- B8Cd4SnZr5 (P3m1): r²SCAN mass density 7.19 g/cm3, cohesive energy of the solid 5.46 eV/atom, DOS at the Fermi level 0.224 per eV per atom
- Ba2O5Sb2 (P21/m): r²SCAN mass density 5.23 g/cm3, E_compound − E_competing phases 8 meV/atom, cohesive energy of the solid 4.84 eV/atom
- Yb3Ga2Si3O12 (Ia-3d): r²SCAN mass density 7.08 g/cm3, E_compound − E_competing phases 68 meV/atom, cohesive energy of the solid 5.91 eV/atom, DOS at the Fermi level 0.29 per eV per atom
- Ge3N8Sc6 (P-3m1), no spin: r²SCAN mass density 4.27 g/cm3, cohesive energy of the solid 5.75 eV/atom
- AcIr2Si2 (P21/c): r²SCAN mass density 11.07 g/cm3, E_compound − E_competing phases -126 meV/atom, cohesive energy of the solid 6.50 eV/atom, DOS at the Fermi level 0.29 per eV per atom
- ordered SnTe0.5Se0.5 (R3m): r2SCAN+rVV10 mass density 6.26 g/cm3, E_compound − E_competing phases 30 meV/atom, cohesive energy of the solid 3.39 eV/atom
- FePtGa2 (P21): r²SCAN mass density 11.36 g/cm3, E_compound − E_competing phases 132 meV/atom, cohesive energy of the solid 4.35 eV/atom, DOS at the Fermi level 0.29 per eV per atom
- B12Cd2Hf2Sc5 (P-3m1): r²SCAN mass density 6.34 g/cm3, E_compound − E_competing phases 23 meV/atom, cohesive energy of the solid 6.05 eV/atom, DOS at the Fermi level 0.32 per eV per atom
- AgLaSTe (R-3m): r2SCAN+rVV10 mass density 6.09 g/cm3, E_compound − E_competing phases 14 meV/atom, cohesive energy of the solid 4.73 eV/atom
- As4Be2SiSn (P21): r²SCAN mass density 4.69 g/cm3, cohesive energy of the solid 3.61 eV/atom
- CsSc3Th2S6 (P-3m1): r²SCAN mass density 5.78 g/cm3, E_compound − E_competing phases 47 meV/atom, cohesive energy of the solid 5.55 eV/atom, DOS at the Fermi level 0.41 per eV per atom
- CdMgO4Pt (Imma): r²SCAN mass density 7.74 g/cm3, E_compound − E_competing phases -2 meV/atom, cohesive energy of the solid 4.35 eV/atom
- zirconium ditelluride (Fd-3m): r2SCAN+D4 mass density 6.00 g/cm3, E_compound − E_competing phases 20 meV/atom, DOS at the Fermi level 0.05 per eV per atom; vs measured: ZrTe2 (P-3m1): density 6.38 g/cm³
- La2Ni2Si (Cmcm): GGA-PBEsol mass density 6.72 g/cm3, E_compound − E_competing phases 87 meV/atom, DOS at the Fermi level 0.71 per eV per atom
- IrTa8Si16N32 (Amm2): r²SCAN mass density 6.56 g/cm3, E_compound − E_competing phases 207 meV/atom, cohesive energy of the solid 6.31 eV/atom
- La3Mg3Ni2Zn (P-62m): r²SCAN mass density 5.37 g/cm3, cohesive energy of the solid 3.31 eV/atom, DOS at the Fermi level 0.672 per eV per atom
- CeCo2P2 (I4/mmm): r²SCAN mass density 7.42 g/cm3, E_compound − E_competing phases -40 meV/atom, cohesive energy of the solid 5.06 eV/atom, DOS at the Fermi level 0.20 per eV per atom
- GaGeRb (P4/nmm): r2SCAN+rVV10 mass density 4.68 g/cm3, E_compound − E_competing phases 60 meV/atom, cohesive energy of the solid 2.84 eV/atom, DOS at the Fermi level 0.21 per eV per atom
- chalcopyrite-type BeP2Si: r²SCAN mass density 2.46 g/cm3, E_compound − E_competing phases -153 meV/atom, cohesive energy of the solid 4.27 eV/atom
- Ac7Ga3N12ThZn (P-1): r2SCAN+rVV10 mass density 9.44 g/cm3, E_compound − E_competing phases 0 meV/atom, cohesive energy of the solid 5.46 eV/atom
- GaSb3SnZn (Imm2): r2SCAN+rVV10 mass density 5.66 g/cm3, E_compound − E_competing phases 32 meV/atom, cohesive energy of the solid 2.85 eV/atom, DOS at the Fermi level 0.00 per eV per atom
- rutile MoO2 (P42/mnm): r2SCAN+U mass density 6.13 g/cm3, E_compound − E_competing phases -94 meV/atom, DOS at the Fermi level 0.10 per eV per atom; vs measured: MoO2 (distorted rutile, P21/c): density 6.47 g/cm³
- Br10Hg3Ti5 (P3m1): rev-vdW-DF2 mass density 6.34 g/cm3, E_compound − E_competing phases 23 meV/atom
- LuPt5Si (P4/mmm): r²SCAN mass density 17.31 g/cm3, E_compound − E_competing phases -25 meV/atom, cohesive energy of the solid 6.36 eV/atom, DOS at the Fermi level 0.26 per eV per atom